First-principles data

DFT-PBEsol predicts that ZrInTe in No. 129 has an average DOS within approximately ±0.4 eV of the Fermi level of 0.540 states/eV per atom.

rev-vdW-DF2 predicts that Pt₂S₃Se in No. 12 has an atomic volume of 20.7 Å³ per atom.

r2SCAN+rVV10 gives Cr substituting for Sb (3-fold site) in Sb2AsS2 in C2/m (1 in 12) (remark: doubtful: it includes the strain energy of another functional's geometry) a ΔE_sub of 0.33 eV.

DFT-PBEsol gives the (101) Sr₂Sb₂Te surface in No. 139 (film 16.6 angstroms in thickness) a WF of 2.65 eV.

DFT-PBEsol gives K2Sn4Se5S3 in P1 an E_form of -0.60 eV per atom.

MACE-MPA-0 (machine-learned potential) predicts that CsRbAg6Te4 in C2/m has a bulk modulus B of 12 GPa.

r2SCAN+SOC gives Zr2Nb2CN in P4mm an average DOS within approximately ±0.4 eV of the Fermi level of 0.637 states/eV per atom.

MACE-MPA-0+D3(BJ) (machine-learned potential) gives YSc₃Rh₄Te₄ in No. 215 a S-wave velocity of the polycrystalline material of 2.622 km s⁻¹ and an elastic-constant Debye temperature TD of 318.6 K.

DFT-HSE06 predicts that the (010) surface of La2PtSi2 in C2/m (4.3 Å film) (remark: doubtful: it includes the strain energy of another functional's geometry) has a surface energy of 1.23 J m-2.

DFT-r2SCAN gives Nb₂V₂N₅ in No. 8 an average nearest-neighbor distance around Nb (CN = 6) of 2.108 Å and an average nearest-neighbor distance around V (CN = 6) of 2.091 Å.

DFT (LDA) predicts that Cu2Al in Cmcm has an average DOS within approximately ±0.2 eV of the Fermi level of 0.275 states/eV per atom.

DFT-HSE06 predicts that neutral Cu_In (4-fold site) in Cu₃In₇ in No. 229 (40 atoms per supercell) has an average DOS within approximately ±0.4 eV of the Fermi level of 0.318 states/eV per atom.

DFT-r2SCAN predicts that neutral v_Se (site 2 of 3) in Pb₅SSe₃Te in No. 8 (30 atoms per supercell) has an average displacement of first-nearest-neighbor atoms away from the defect site of -0.043 Å and a displacement d_max of the most displaced host atom of 0.284 Å.

DFT-HSE06 gives Cd_Cu in AgCuInGaSe₄ in No. 82 (sublattice concentration 1/4) a ΔE_sub of 0.63 eV.

DFT-r2SCAN predicts that Mn_Ti (next to 4 Ir, 4 Rh and 4 Ti) in Ti₃IrRh₂ in No. 123 (sublattice concentration 1/12) has an average DOS within approximately ±0.4 eV of the Fermi level of 0.811 states/eV per atom, a spin polarization near the Fermi level of -9.90 % and a maximum spin magnetic moment on a single atom of 4.033 μ_B.

DFT-r2SCAN gives NbNiGe in No. 62 an average DOS within approximately ±0.4 eV of the Fermi level of 0.591 states/eV per atom.